* ZrO2 in Pbca: r2SCAN distance to the next valence band 0.05 eV
* Tl3PbI5 in P212121: r²SCAN+rVV10 distance to the next valence band 0.00 eV